DFT results

compound  symmetry  case  method  result
cesium orthovanadate  Imm2  -  DD-r²SCANH with spin-orbit coupling  calculated electronic band gap 6.9 eV
perovskite MoNaO3  -  -  r²SCAN+rVV10  average volume per atom 11 Å³/atom
Hg2MgNa  Fm-3m  -  DFT (r2SCAN)  calculated electronic band gap 0.0 eV
Ca2ScSi2  P4/mbm  element: Sc  DFT (r2SCAN)  electric field gradient Vzz at the Sc site 5.91 10²¹ V/m²; Sc quadrupolar asymmetry parameter ηQ 0.00; nuclear quadrupole coupling constant of ⁴⁵Sc 31.43 MHz; highest Sc-45 NQR transition frequency 6.73 MHz
K3Nb3O12B2  P31m  -  hybrid DFT (HSE06)  calculated minimum vertical gap between the valence and conduction bands 3.88 eV
SnBaNa2S4  I-42m  -  DD-r²SCANH with spin-orbit coupling  bandgap difference (lowest direct − fundamental, DD-r2SCANH) 0.00 eV
MoRbAsO6  Ima2  -  DFT (r2SCAN)  E_f -1.9 eV per atom
cubic K2SiF6  Fm-3m  -  DFT (r2SCAN)  ε_inf 1.89
ZnHgSiTe4  I-4  -  r²SCAN+rVV10  D_calc 6.23 g cm⁻³; energy relative to the most stable decomposition products 3 meV per atom; cohesive energy of the solid 2.71 eV per atom
RuSc2Si2  C2/m  -  r²SCAN+rVV10  average volume per atom 17 Å³/atom
Ga3AgAs2Se2  P-4m2  -  r²SCAN+rVV10 with independent particles and HSE06's gap  independent-particle electronic dielectric constant 8.94; polarization-dependent absorption edge shift 0.53 eV; photovoltaic efficiency limit for an absorber thickness of 500 nm 28.8 %; optical absorption coefficient α at 589 nm 8.60 per μm
Cd(NO3)Br  Cc  -  r²SCAN+rVV10  average volume per atom 18 Å³/atom